WMoSe4 [C2/m], neutral Mo antisite on the W site, 24-atom host supercell / r2SCAN+rVV10 / average nearest-neighbor outward relaxation at the defect site 0.000 Å / maximum atomic displacement in the host lattice 0.007 Å
body-centered cubic Au(110), film thickness 4.7 Å / PW91 / surface formation energy 1.12 J/m² [expt.: Au (Fm-3m): mean surface energy = 1.4 J/m² (solid-vapor)]
Pb2SeS, isolated sheet / optB88-vdW (remark: doubtful: the cell and its end members may not have kept one structure) / enthalpy of mixing from the two-dimensional end members PbSe and PbS of the same structure type 10.39 meV atom⁻¹
1T-TiSe2 [P-3m1], sheet, 3 layers / optB88-vdW / cleavage energy E_cl 0.43 J/m²